- single gas-phase pair of neutral V and Cu atoms, lowest electronic state found, relative to the separate atoms: scalar-relativistic MP2 (remark: not checked against measurements) potential energy of interaction with the atoms 0.6 Å apart 585.5 eV, potential energy of interaction with the atoms 0.7 Å apart 326.4 eV, potential energy of interaction with the atoms 0.8 Å apart 193.3 eV, potential energy of interaction with the atoms 0.9 Å apart 117.8 eV, potential energy of interaction with the atoms 1 Å apart 71.79 eV, potential energy of interaction with the atoms 1.4 Å apart 10.05 eV
- the gas-phase reaction SiCl3OCH(CH2N(CH3)2)(CH3) → CH3CHCHN(CH3)CH3 + SiCl3OH: RPBE//PBE0-D3(BJ) (remark: the same calculation in ωB97M-V missed its lab check on main-group barriers) enthalpy of activation at 298 K for a single step 172.3 kJ mol⁻¹
- HfCp(NMe2)3 adsorbed on Si(100)-(2×1), with one F on each dimer atom, coverage 0.85 per nm², reacted: split into HfC9H17N2F (with F from the surface, unbound) and C2H6N (on Si), 1 Hf-N bond opened: ωB97M-V//r2SCAN+rVV10 (remark: not checked against measurements; other products may be lower) E_ads for reactive adsorption from the gas phase (negative if exothermic) -1.92 eV
- the reactant complex of the gas-phase reaction MoOCl4 + Si(O)(OSiH3)2 → MoO(OSiCl(OSiH3)2)Cl3, singlet; second reactant: a molecular model of a silanone, which is an Si=O; surface modeled: silica: PBE0-D3(BJ)//ωB97X-D3(BJ) (remark: not checked against measurements) enthalpy change from the free reactants at 298 K -71.5 kJ mol⁻¹
- the reaction Rh(acac)(cod)* → Rh(cyclo[CH2CH2CHCHCH2CHCHCH])(acac)* + H* on Rh(211), acac: acetylacetonate, cod: 1,5-cyclooctadiene: rev-vdW-DF2 (remark: this method puts whole depositions too far uphill) reaction energy E_rxn, non-interacting separate adsorbates -1.34 eV
- a free-standing (010) film of 2 cation layers cut from non-polar orthorhombic (Pbcn) Hf0.5Zr0.5O2, indexed on a 4.9 × 5.7 × 5.2 Å cell, Hf and Zr in alternate planes, bare: r2SCAN+rVV10 (remark: this method missed its lab check; it may have no barrier to the lower form; only metastable) relaxation of the metal-layer spacing d_1,2 compared with the bulk crystal (first layer on the side with the higher vacuum energy level) -1.0 %
- H_O (one H on an O site) in amorphous InGaZnO4, mean over sites: HSE06 (relaxed in HSE06) (remark: a learned potential made the glass; not checked against measurements; the RPA puts such levels lower in energy; leaves out sites that trap nothing, so probably too deep for the whole film; some of its traps are shallow in r2SCAN, and may ionise in a larger cell) (+/-) level's depth below the conduction band minimum -0.77 eV, depth of the ε(+1/-1) transition level below the CBM, after any downhill hop at each charge -0.84 eV
- Mg occupying Cu sites at the (211) twin boundary of θ-CuAl2, one solute atom per 0.74 nm²: RPBE (remark: not checked against measurements; a lower, rearranged form isn't counted) segregation energy at the most stable site, relative to a substitutional site in bulk CuAl2 (negative = favorable segregation) -0.59 eV
- an adatom of Co on free-standing monolayer 2H-MoTe2: rev-vdW-DF2 (remark: the same atoms are lower as another defect; not checked against measurements) binding energy of the free neutral atom to the sheet (positive if bound) 2.37 eV
- bare Cu(111), reaction SiPh(OMe)3 → SiPh(OMe)2* + OMe* (SiPh(OMe)3 = trimethoxy(phenyl)silane), 1.48 nm² cell: rev-vdW-DF2//r2SCAN+rVV10 (remark: not checked against measurements) E(adsorbed products) − E(separated reactants) -0.11 eV
- initially clean Al(111) after adsorption of 4.8 H atoms per nm², reaction H(g) → H(surface), 0.83 nm² cell: rev-vdW-DF2//r2SCAN+rVV10 (remark: r2SCAN+rVV10 missed its lab check; a rebuilt layer, which a real surface needn't reach) integral reaction energy at this coverage, averaged from zero coverage -2.28 eV
- the gas-phase dissociative electron attachment e⁻ + ZrBr2 → ZrBr + Br⁻: r2SCAN-D4//ωB97X-D3(BJ) (remark: not checked against measurements; a ground state's spin is unsure) thermochemical threshold at 0 K 1.32 eV